First-principles data

CsVO3 (Pbcm), holes by r2SCAN+SOC (remark: The holes are so heavy that they may hop rather than move in bands, which the calculation assumes) => absolute Seebeck coefficient S(T = 300 K) at doping level N = 1e+18 cm⁻³ 808 μV K⁻¹, absolute Seebeck coefficient S(T = 300 K) at doping level N = 1e+19 cm⁻³ 610 μV K⁻¹, absolute Seebeck coefficient S(T = 300 K) at doping level N = 1e+20 cm⁻³ 412 μV K⁻¹, absolute Seebeck coefficient S(T = 300 K) at doping level N = 1e+21 cm⁻³ 215 μV K⁻¹
TaCu3TeSe3 (R3m, rhombohedral), at 300 K by r2SCAN => intragranular κ_lat along the a axis (grain size 100 nm) 2.2 W/m·K, lattice thermal conductivity κL of an individual 100 nm crystallite along the b axis 2.2 W/m·K, lattice contribution to the thermal conductivity along c within one grain of size 100 nm 2.3 W/m·K